Simulation summary

When hexagonal Y5Ir3 in P63/mcm is calculated with r2SCAN (remark: the crystal is unstable), the reaction energy for release of solid Y is 0.25 eV per Y atom.
We ran r2SCAN on L10 CrPt(101) and found that its vacuum work function is 4.73 eV.